Calculated properties

DFT-r2SCAN run on NaFeNbS₃ [P2₁/m, #11] finished: b-axis electron effective mass = 0.30 mₑ, electron effective mass m* parallel to the reciprocal axis a* = 2.4 mₑ, effective electron mass in the c direction = 11 mₑ